Computed values

Compound & Symmetry & Case & Theory & Remark & Site spin magnetisation (Voronoi-cell integration) [electrons] \\
\hline
monoclinic HfO2 & P21/c & Lu on Hf's site next to Sc on Hf's site, charge -1, spin 1/2, about C1 symmetry, nucleus: Hf with 7 O at 2.04 to 2.23 Å, 2.2 Å from the atom with the most spin & PBEsol on HSE06 geometries & this charge is never the stable one & -0.009 \\